When Ba6ZnAu (I4/mmm, #139) is calculated with PET-MAD-S 1.6 (machine-learned potential), the arithmetic mean of the Voigt and Reuss shear moduli is 7.14 GPa, the Hill-averaged Young's modulus is 18.31 GPa, the single-crystal elastic constant C11 is 20.64 GPa, the single-crystal elastic constant C12 is 15.42 GPa, the single-crystal elastic constant C13 is 8.26 GPa and the single-crystal elastic constant C33 is 21.98 GPa.